SevenNet-0 (machine-learned potential) run on CrAl [Fd-3m], neutral Cr vacancy, 32-atom cell, Cr-rich finished: formation energy = 1.14 eV
HSE run on zeta′-Au₅Sn, Fe-for-Au substitution (FeAu) (next to 9 Au and 3 Sn), 1 in 20 finished: density of states within about 0.4 eV of the Fermi level = 0.225 states/eV per atom, spin polarisation near the Fermi level = -14.12 %, net spin moment of the cell = 3.834 μB, largest spin moment on one atom = 3.634 μB
sX-LDA run on ordered Rb₀.₅Na₂.₅As [Immm], (010) facet, 13.4 Å film finished: ionization energy = 2.82 eV
r²SCAN run on YTa₃N₆ [P2₁/m] finished: formation energy = -1.38 eV per atom
HSE run on ScSeS [C2/m], neutral Sc monovacancy (VSc), 36-atom cell finished: theoretical widest gap near the Fermi level = 0.629 eV
HSE run on MnHg₃Se₄ [P4̄3m], Cu-for-Mn substitution (CuMn), 1 in 4 finished: net spin moment of the cell = 14 μB, largest spin moment on one atom = 4.449 μB
WC run on Ba2CrO3F [P4/nmm], (100) surface, 9.8 Å film finished: ionization energy = 1.38 eV
HSE run on CaGa4O7 [C2/c], Ru substituting for Ga (site 2 of 2), 1 in 16 finished: theoretical widest gap near the Fermi level = 2.278 eV, theoretical gap between filled and empty levels = 2.278 eV, net spin moment of the cell = 1 μB
r²SCAN run on L12 NbRu₃, Li-for-Ru substitution (LiRu), 1 in 24 finished: density of states within about 0.4 eV of the Fermi level = 1.012 states/eV per atom
HSE run on InNbO₄ [C2/c] finished: theoretical band gap = 4.15 eV
r²SCAN run on Ag₅Al₇ [Pm], neutral Al monovacancy (VAl) (site 1 of 5), 24-atom cell, Al-rich finished: formation energy = 0.53 eV
r²SCAN run on TiTa2Ge3Si3 [C2] finished: shortest distance between two atoms = 2.595 Å
HSE run on TiRuRhZn [F4̄3m], (110) facet, 8.5 Å film finished: density of states within about 0.2 eV of the Fermi level = 0.381 states/eV per atom
GGA-PBEsol run on NbCo3Ni3Al [Amm2], Sn substituting for Al, 1 in 4 finished: density of states within about 0.4 eV of the Fermi level = 1.045 states/eV per atom, spin polarisation near the Fermi level = -32.96 %, net spin moment of the cell = 9.777 μB, largest spin moment on one atom = 0.860 μB
HISS run on Ag₂HgBr₄ [I4̄2m], (101) facet, 16.1 Å film finished: theoretical smallest direct gap = 3.064 eV
r²SCAN run on Hf₂Zn [I4/mmm], (100) facet, 9.6 Å film finished: mean distance to the nearest neighbour = 2.840 Å, distance between the film's outermost nuclei = 7.920 Å, shortest distance between two atoms = 2.818 Å